r2SCAN run on amorphous InGaZnO4, O atom (bonded to 1 Ga and 2 Zn; 3.96 Å from the defect) at an O vacancy holding one H (charge +1; as H on metal; the missing O was bonded to 2 In and 2 Zn; nearest metals In at 2.0 Å, Zn at 2.2 Å, Zn at 2.2 Å, In at 2.6 Å and Zn at 3.2 Å) (remark: such values missed their lab check; a learned potential made the glass) finished: ¹⁷O QCC (C_Q) = 3.16 MHz, electric field gradient asymmetry parameter = 0.40